We ran r2SCAN+rVV10 on a surface As atom (bonded to 3 Ga, and to Ti of the adsorbate; 0.3 Å below the adsorbate-free surface's top heavy atom) beside the adsorbed product of the step TiCl4 → TiCl3* + Cl* on bare GaAs(110) (coverage 0.74 per nm²) (remark: the product may have lower forms) and found that its shortest bond length As-Ga is 2.47 Å, its longest bond length As-Ga is 2.59 Å and its bond length As-Ti (to the adsorbate) is 2.46 Å.